Computed values

NH2 adsorbed on the MeCp-precovered Ru(0001) surface (1.9 MeCp/nm²), 1.59 nm² cell by r2SCAN+rVV10//rev-vdW-DF2 (remark: the same calculation in rev-vdW-DF2 missed its lab check on clean surfaces) => ΔE_form (ref. NH3(g) and H2(g)) -0.62 eV
Al(CH3CH(CH2)CH3) adsorbed on Al-terminated NiAl(100) by RPBE//rev-vdW-DF2 (remark: the same calculation in rev-vdW-DF2 missed its lab check) => formation energy, ΔE_form, using solid Al, CH4 gas and H2 gas as references 2.11 eV
CH2CH2I adsorbed on the Mo(110) surface precovered with 8.9 × 10^14 Cl atoms/cm², 1.12 nm² cell by r2SCAN+rVV10//rev-vdW-DF2 (remark: the same calculation in rev-vdW-DF2 missed its lab check on clean surfaces; the layer rearranges into a higher form than its reference, and a lower one may exist) => E_form (ref. CH4(g), HI(g), H2(g)) 2.40 eV
oxygen vacancy (V_O) in the vicinity of the HfO2/Ge(001) interface, 0.2 Å into the amorphous HfO2 from interface 2, the lower (001) face of Ge against HfO2, at a site bonded to 2 Ge + 1 Hf, Fermi level at the VBM of Ge, against O2 molecules by HSE06 hybrid DFT (remark: one site in one model; not checked against measurements) => ΔHf (q = -1) 4.13 eV, ΔHf (q = -2) 4.93 eV
F on O's site in amorphous In-Ga-Zn oxide (In:Ga:Zn = 1:2:1), at an O site originally bonded to Ga at 1.84 Å, Zn at 1.92 Å, In at 2.10 Å, Fermi level at the conduction band minimum, against ½F2 and ½O2 by HISS (remark: a learned potential made the glass; not checked against measurements; one site in one model; includes a lasting rearrangement of the glass) => charged-state formation energy (q = +1) -0.58 eV
adsorbed CCHCHCHC on Ir(100) by RPBE//rev-vdW-DF2 (remark: the same calculation in rev-vdW-DF2 missed its lab check) => ΔE_form (ref. CH4(g) and H2(g)) 6.08 eV
O vacancy near the interface in Hf0.5Zr0.5O2/SiO2/Si(001), 2.7 Å into the amorphous SiO2 from interface 2, the first interface of SiO2 with Hf0.5Zr0.5O2, at a site bonded to 2 Si, Fermi level at the VBM of Si, against O2 molecules by r2SCAN meta-GGA (remark: one site in one model; not checked against measurements) => ΔHf (q = 0) 5.42 eV
Rh(PF3) adsorbed on Rh(100) by rev-vdW-DF2 (remark: this method missed its lab check; a ligand is bound by another atom than usual) => E_f (vs. Rh(s), HF(g), PH3(g), H2(g)) -2.30 eV
C_Si near the SiO2/4H-SiC polar-face interfaces (model 3), 4.1 Å into the amorphous SiO2 from interface 1, the Si face, (0001), of 4H-SiC against SiO2, at a site bonded to 4 O, Fermi level at the VBM of 4H-SiC, against graphite and Si by r2SCAN meta-GGA (remark: one site in one model; includes a wider rearrangement of the stack; not checked against measurements) => ΔHf (q = 0) 5.78 eV
V_As near the interface of coherently strained In0.5Ga0.5P on GaAs(001), 2.1 Å into the GaAs from interface 1, at a site bonded to 4 Ga, Fermi level at the VBM of GaAs, against grey As by r2SCAN meta-GGA (remark: one site in one model; includes a wider rearrangement of the stack; not checked against measurements) => ΔHf (q = -2) 5.10 eV
O vacancy occupied by a single H atom in amorphous In-Ga-Sn-O (In:Ga:Sn = 4:1:1), mean over sites, Fermi level at the conduction band minimum, against ½O2 and ½H2 by r2SCAN meta-GGA (remark: a learned potential made the glass; not checked against measurements; some of its traps are shallow in r2SCAN, and may ionise in a larger cell; at some sites another trap is over 1 eV lower) => charged-state formation energy (q = -1) 4.95 eV
Ga-on-Al substitution close to the Al2O3/Al0.25Ga0.75N(0001) heterointerface, 1.7 Å into the amorphous Al2O3 from interface 1, the Ga face, (0001), of Al0.25Ga0.75N against Al2O3, at a site bonded to 5 O, Fermi level at the VBM of Al0.25Ga0.75N, against α-Ga and fcc Al by HSE06 hybrid DFT (remark: one site in one model; a hybrid's energy for a metal is a doubtful reference; not checked against measurements) => ΔHf (q = 0) 2.67 eV, ΔHf (q = -1) 7.38 eV, ΔHf (q = -2) 11.02 eV